DFT results

Crystal, Symmetry, System, Method, Remark, Result
clean Cu(111), -, "surface Cu atom (bonded to 9 Cu, and to Cl and Sn of the adsorbate; level with the adsorbate-free surface's top heavy atom) beside reacted SnCl4 (split into Cl2Sn (on Cu) and 2 × Cl (on Cu)), θ = 1.14 nm⁻²", RPBE ΔSCF on r2SCAN+rVV10 geometries, "its lab check passed, but had no case like this; other products may be lower", Cu 2p3/2 core-level binding energy relative to E_F (calibrated against one experimental peak) 932.91 eV; Cu 2p3/2 chemical shift referenced to the substrate's own Cu 2p3/2 line 0.10 eV
elementary step CH₃CH(CH₃)NCH* + O* → CH₃CH(CH₃)NC* + OH* on Ni(111), -, -, r2SCAN+rVV10//rev-vdW-DF2, the same calculation in rev-vdW-DF2 missed its lab check, barrier height from the separately adsorbed reactants 1.33 eV
C at the asymmetric 52.2° grain boundary (3 -4 0)/(2 -11 10) (Σ75) in CsCl-type RuAl, -, "lowest arrangement found, 4.5 solute atoms per nm²", r2SCAN, the solute changed the boundary's structure; a lower structure may exist, shortest C–Ru interatomic distance 1.93 angstrom; mean volume of the Voronoi polyhedra centred on solute carbon atoms 9.3 Å^3
Si-I, -, "tin–boron defect pair (Sn_Si–B_Si), charge -1, atom: Sn with 1 B at 2.29 Å and 3 Si at 2.56 Å, part of the defect", r2SCAN ΔSCF, "such values missed their lab check, which had only other elements; one k-point can split like atoms by about 0.3 eV", "ΔE_B(Sn 3d) relative to Sn_Si (q = 0) -0.40 eV; initial-state component of the Sn 3d XPS chemical shift, referenced to tin substituting for silicon in the 0 charge state -0.42 eV; final-state screening term in ΔE_B(Sn 3d) relative to Sn_Si(q = 0) 0.02 eV"
rutile TiO2 with 1 Sr for Ti and 2 interstitial H in 8 formula units, -, "lowest arrangement found, stress-free, space group Cm, the ideal rutile cell's axes a ≤ b, single domain at 0 K and fixed strain", LDA, the same calculation in r2SCAN+rVV10 missed its lab check; the rutile cell is partly reconstructed; functionals disagree on how polar it is; one mode may be slightly unstable; undoped rutile TiO2 comes out much too soft, average static dielectric constant 48.1; static dielectric constant along a 44.2; static dielectric constant along b 55.5; static permittivity ε_c 44.7
wurtzite Al0.75Sc0.25N with Ga on 8.33% of the cation sites, -, "(0001) film at -1% biaxial strain, one quasi-random Al32Sc12Ga4N48 cell, single domain", PBEsol, not checked against measurements, "33 component of the piezoelectric stress tensor e 1.89 C m⁻²; 31 component of the piezoelectric stress tensor e -0.74 C m⁻²; 15 component of the piezoelectric stress tensor e -0.36 C m⁻²; e31,f -1.68 C m⁻²"
Ga1 In1 O4 Zn1, "R3m, no. 160", calcium dopant on a gallium site, r2SCAN with HSE06 band edges + a polaron self-interaction correction, the host's gap may be too narrow; this method missed its lab check, (0/−) thermodynamic transition level above the valence band edge 0.86 eV; (0/−) thermodynamic transition level below the conduction band edge 2.16 eV
anatase TiO₂ with 3 Ti replaced by Zr in a supercell of 8 formula units, -, "one special quasirandom structure, stress-free, space group P2, axes of the ideal anatase cell ordered a ≤ b", r2SCAN+rVV10, "this method missed its lab check; the cell is polar, so this may be a frozen ferroelectric's response", soft-mode frequency ω_s in the a direction 35 cm-1; frequency of the soft mode polarized along b 35 cm-1; frequency of the soft mode polarized along c 35 cm-1; ratio of the soft-mode dielectric strength to the ionic permittivity along a 0.45; soft-mode fraction of the ionic dielectric constant along b 0.45; soft-mode dielectric strength normalised to the sum over all polar phonons (E ∥ c) 0.23
a free-standing (111) film of 5 cation layers cut from polar orthorhombic (Pca21) Hf0.5Zr0.5O2, -, "polar axis c, Hf and Zr in alternate planes, with 2 × (O replaced by 2 F) on each face per 45 Å² cell", r2SCAN+rVV10, not checked against measurements, "projection of the mid-slab polar displacement onto its bulk direction, normalized by the bulk magnitude 78 %; mid-film cation–anion polar displacement (in-plane magnitude) 0.227 angstrom; mid-film polar displacement δ_z (cations relative to anions, z toward the positive face) 0.063 angstrom"
wurtzite-type AlN, -, "uniform switching path through layered-hexagonal, (0001) film, ε_biax = -2%", PBEsol, the same calculation in r2SCAN+rVV10 missed its lab check; real films switch at far lower fields, "intrinsic coercive field from the maximum slope of the switching path, forward 45.3 MV/cm; intrinsic coercive field from the maximum slope of the switching path, backward 45.4 MV/cm"
an isolated pair of neutral He and Ir atoms, -, "lowest electronic state found, relative to the separate atoms", scalar-relativistic CCSD(T), "not checked against measurements; lacks spin-orbit coupling, which matters here", E_int at R = 1.2 Å 5.497 eV; E_int at R = 1.3 Å 3.232 eV; E_int at R = 1.4 Å 2.050 eV; E_int at R = 1.6 Å 1.244 eV; E_int at R = 1.8 Å 0.910 eV; E_int at R = 2 Å 0.644 eV
"hydroxylated monoclinic HfO2(-111), with 2.3 terminal OH and 2.3 bridging OH per nm²", -, "C atom (in CO2; bonded to 2 O, and to O of the surface) of reacted CO2 (turned into CHO3 (with OH from the slab, on Hf)), coverage 0.76 per nm²", r2SCAN ΔSCF on r2SCAN+rVV10 geometries, "its lab check passed, but had no case like this; other products may be lower; less sure, as electrons probably drifted into a level that the hole pulls down", "C 1s binding energy (referenced to the vacuum level of the adsorbate-free surface, calibrated to one measured line) 295.34 eV"
47° asymmetrical (1̄ 0 1)/(0 0 1̄) grain boundary of NiSi (MnP structure), -, -, PBEsol + Landauer transport, the same calculation in r2SCAN missed its lab check on pure metals' clean boundaries; may depend on the cell's size; may not be converged, ASR (area-specific resistance) 2.28 fΩ m²; mean probability of electron backscattering into the (1̄ 0 1) grain for incidence from that grain 60.9 %; mean probability of electron backscattering into the (0 0 1̄) grain for incidence from that grain 52.7 %; specific Landauer conductance (per unit area) 0.2492 ×10¹⁵ S/m²
second transition state in the aqueous cleavage of the Si-C bond of Si(OH)3-CH2SiH3 (a cluster model of SiC or SiCO) by OH⁻, -, "no further explicit waters, etchant at 1 mol/L, associative path; at this point: Si-C breaks and H transfer", ωB97M-V/SMD//B3LYP-D4, -, Si–C(leaving group) Wiberg bond index 0.15; central Si atomic charge (IAO) 1.90 e; net atomic charge of the leaving C from IAO population analysis -1.24 e
the reaction acac* + O* → CH3C(O)CC(CH3)O* + OH* on Ir(111), -, acac: acetylacetonate, harmonic transition-state theory on RPBE//rev-vdW-DF2, -, "base-10 logarithm of the per-site forward rate constant in s⁻¹ at 200 °C and unit coverages 7.7; base-10 logarithm of the per-site forward rate constant in s⁻¹ at 300 °C and unit coverages 8.8; base-10 logarithm of the per-site forward rate constant in s⁻¹ at 400 °C and unit coverages 9.5; log10(k_rev/s⁻¹) at 300 °C, per site at unit coverages 5.6"
t-phase (P42/nmc) Hf₀.₂₅Zr₀.₇₅O₂ with an uncompensated O-vacancy concentration of 3.12% of O sites, -, "unstressed, disorder represented by a single Zr₂₄Hf₈O₆₂ quasirandom cell", r2SCAN+rVV10, -, volume per cation site 33.29 Å^3
gas-phase AlCl₃···Zn(C₂H₅)₂ adduct formed prior to ligand exchange to Al(C₂H₅)Cl₂ and Zn(C₂H₅)Cl, -, multiplicity: singlet, ωB97X-D3(BJ), -, Mayer bond order of the longer additional Al-H bond between the two reactants 0.14; sum of Hirshfeld atomic charges Σq over the fragment from reactant 1 -0.11 e
gaseous ReI4, -, name: rhenium tetraiodide, binary-encounter-Bethe (BEB) theory on Hartree-Fock orbitals with an ωB97M-V threshold, not checked against measurements; its ionization threshold is unsure; Hartree-Fock's electronic state may differ from DFT's, total cross section for ionization by electron impact at 8 eV 0.0172 Å²; total cross section for ionization by electron impact at 10 eV 0.342 Å²; total cross section for ionization by electron impact at 12 eV 2.21 Å²; total cross section for ionization by electron impact at 15 eV 6.70 Å²; total cross section for ionization by electron impact at 20 eV 13.1 Å²; total cross section for ionization by electron impact at 30 eV 20.1 Å²
surface reaction SiF₂I* → SiF₂* + I* on the Si-terminated MnP-type RhSi(011) surface (axes b < a < c), -, -, rev-vdW-DF2, not checked against measurements, ΔE of reaction with adsorbates at infinite separation -0.46 eV
the gas-phase reaction [InH2(SMe)]2 → 2 InH2(SMe), -, -, CCSD(T)//PBE0-D3(BJ), not checked against measurements, enthalpy change of dissociation at 298 K 160.7 kJ/mol
ferroelectric Pca2_1 HfO₂(001) film sandwiched between Ru(0001) electrodes under short-circuit conditions, -, "8 cation monolayers, misfit taken up by straining the hcp Ru, atomically abrupt interfaces, no domain walls, polarization referred to the cubic fluorite structure", TASK on r2SCAN+rVV10 geometries, the same calculation in HSE06 missed its lab check; the electrode is strained by up to 6.4%, electron barrier Φ_e at the interface with negative bound polarization charge 2.97 eV; electron barrier Φ_e at the interface with positive bound polarization charge 3.25 eV; Schottky barrier for holes Φ_Bp (P away from the contact) 2.90 eV; Schottky barrier for holes Φ_Bp (P toward the contact) 2.62 eV
monoclinic Ga₂O₃, -, "vacant oxygen site, lowest-energy configuration for each charge state", r2SCAN, its two charges lie on unlike sites or axes; not checked against measurements, "(2+/0) thermodynamic transition level above the valence band edge 1.80 eV; pressure coefficient of the energy separation from the VBM up to the (+2/0) level -23 meV/GPa; shift per unit pressure of the (+2/0) trap depth measured from the conduction band edge, E_C − E_T 68 meV/GPa"
"amorphous Si₂₈B₆P₄O₇₅ (BPSG, 3 B : 2 P : 14 Si)", -, "reaction B-O + NH3 → B-NH2 + H-O of one molecule with one B-O bond, attack on B in one BO3 unit, breaking a representative 1.35 Å bond to the O that bridges 1 B and 1 Si at 149°", rev-vdW-DF2 on r2SCAN+rVV10 geometries, not checked against measurements; the glass is a bond-switching model; other bonds change too, pre-reactive complex energy relative to the separated reactants (free molecule and empty glass) -0.74 eV
OH-terminated α-cristobalite SiO₂(101) bearing 4.9 single Si–OH groups per square nanometer, -, "Br atom (bonded to Zr; one of 4 alike) of intact adsorbed ZrBr4, θ = 0.61 nm⁻²", r2SCAN ΔSCF on r2SCAN+rVV10 geometries, "its lab check passed, but had no case like this", "Br 3d5/2 binding energy (referenced to the vacuum level of the adsorbate-free surface, calibrated to one measured line) 74.63 eV"